compound, space group, system, theory, remark, result
hexagonal La2O3, P-3m1, "C on the La site (C(La)), lowest-energy structure taken separately for each charge", r²SCAN, not checked against measurements, "lowest principal elastic dipole moment at charge +1 and EF = Ev (positive sign: defect expands the lattice) -6.2 eV; intermediate principal value of the elastic dipole tensor (positive = expansive) for charge state +1, Fermi level at the VBM -6.2 eV; largest principal elastic dipole component, q = +1, Fermi level referenced to and set at the VBM (positive sign for lattice dilation) 7.3 eV"
ZnO, -, "Mo on the Zn site (Mo(Zn)), lowest-energy structure taken separately for each charge", DD-r2SCAN, not checked against measurements, "lowest principal elastic dipole moment at charge +2 and EF = Ev (positive sign: defect expands the lattice) 6.5 eV; intermediate principal value of the elastic dipole tensor (positive = expansive) for charge state +2, Fermi level at the VBM 13.5 eV; largest principal elastic dipole component, q = +2, Fermi level referenced to and set at the VBM (positive sign for lattice dilation) 13.5 eV"
monoclinic HfO2, -, "W on the Hf site (W(Hf)), lowest-energy structure taken separately for each charge", DD-r2SCAN, the supercell may bias an open shell's anisotropy; not checked against measurements, "lowest principal elastic dipole moment at charge +1 and EF = Ev (positive sign: defect expands the lattice) -10.5 eV; intermediate principal value of the elastic dipole tensor (positive = expansive) for charge state +1, Fermi level at the VBM -5.1 eV; largest principal elastic dipole component, q = +1, Fermi level referenced to and set at the VBM (positive sign for lattice dilation) -3.8 eV"
beta-Si3N4, P63/m, "B on Si's site next to O on N's site, in its lowest form at each charge", r²SCAN, the pair may not be bound; not checked against measurements, "lowest principal elastic dipole moment at charge -2 and EF = Ev (positive sign: defect expands the lattice) -16.7 eV; intermediate principal value of the elastic dipole tensor (positive = expansive) for charge state -2, Fermi level at the VBM -11.9 eV; largest principal elastic dipole component, q = -2, Fermi level referenced to and set at the VBM (positive sign for lattice dilation) 8.4 eV"
zincblende Si0.5Ge0.5, -, "Y on the Si site (Y(Si)), ordered alloy, ground-state structure in each charge state", DD-r2SCAN, not checked against measurements, "lowest principal elastic dipole moment at charge -1 and EF = Ev (positive sign: defect expands the lattice) 4.6 eV; intermediate principal value of the elastic dipole tensor (positive = expansive) for charge state -1, Fermi level at the VBM 8.8 eV; largest principal elastic dipole component, q = -1, Fermi level referenced to and set at the VBM (positive sign for lattice dilation) 8.8 eV"
ZrSiO4, I4_1/amd, "Si vacancy (V(Si)), lowest-energy structure taken separately for each charge", HSE06, not checked against measurements, "lowest principal elastic dipole moment at charge -4 and EF = Ev (positive sign: defect expands the lattice) 19.0 eV; intermediate principal value of the elastic dipole tensor (positive = expansive) for charge state -4, Fermi level at the VBM 19.0 eV; largest principal elastic dipole component, q = -4, Fermi level referenced to and set at the VBM (positive sign for lattice dilation) 31.2 eV"
corundum (Al2O3), -, "Au on the Al site (Au(Al)), lowest-energy structure taken separately for each charge", HSE06, not checked against measurements, "lowest principal elastic dipole moment at charge -2 and EF = Ev (positive sign: defect expands the lattice) 11.0 eV; intermediate principal value of the elastic dipole tensor (positive = expansive) for charge state -2, Fermi level at the VBM 35.4 eV; largest principal elastic dipole component, q = -2, Fermi level referenced to and set at the VBM (positive sign for lattice dilation) 35.4 eV"
sinoite (Si2N2O), -, "Ni on the Si site (Ni(Si)), lowest-energy structure taken separately for each charge", DD-r2SCAN, the supercell may bias an open shell's anisotropy; not checked against measurements, "lowest principal elastic dipole moment at charge -1 and EF = Ev (positive sign: defect expands the lattice) 5.7 eV; intermediate principal value of the elastic dipole tensor (positive = expansive) for charge state -1, Fermi level at the VBM 8.7 eV; largest principal elastic dipole component, q = -1, Fermi level referenced to and set at the VBM (positive sign for lattice dilation) 12.2 eV"
diamond cubic Si, Fd-3m, "Nb on Si's site, in its lowest form at each charge", r²SCAN, -, "algebraically smallest eigenvalue of Pij, the elastic dipole tensor, in the 0 charge state (positive if the crystal expands) 5.0 eV; intermediate eigenvalue of the elastic dipole tensor in charge state 0 (positive for lattice expansion) 5.0 eV; maximum eigenvalue of the elastic dipole tensor Pij for q = 0 (positive = expansive) 8.1 eV"
ordered Hf0.5Zr0.5O2, Pc, "W–H defect pair (W(Hf)–H(i)), ordered alloy, ground-state structure in each charge state", HSE06, the supercell may bias an open shell's anisotropy; not checked against measurements, "lowest principal elastic dipole moment at charge +1 and EF = Ev (positive sign: defect expands the lattice) -5.7 eV; intermediate principal value of the elastic dipole tensor (positive = expansive) for charge state +1, Fermi level at the VBM 0.0 eV; largest principal elastic dipole component, q = +1, Fermi level referenced to and set at the VBM (positive sign for lattice dilation) 1.9 eV"
rutile GeO2, P42/mnm, "Al on Ge's site next to interstitial H, in its lowest form at each charge", DD-r2SCAN, not checked against measurements, "algebraically smallest eigenvalue of Pij, the elastic dipole tensor, in the 0 charge state (positive if the crystal expands) -0.1 eV; intermediate eigenvalue of the elastic dipole tensor in charge state 0 (positive for lattice expansion) 1.8 eV; maximum eigenvalue of the elastic dipole tensor Pij for q = 0 (positive = expansive) 8.0 eV"
MgO, Fm-3m, "B on Mg's site, in its lowest form at each charge", r²SCAN, not checked against measurements, "lowest principal elastic dipole moment at charge +1 and EF = Ev (positive sign: defect expands the lattice) 1.3 eV; intermediate principal value of the elastic dipole tensor (positive = expansive) for charge state +1, Fermi level at the VBM 1.3 eV; largest principal elastic dipole component, q = +1, Fermi level referenced to and set at the VBM (positive sign for lattice dilation) 7.6 eV"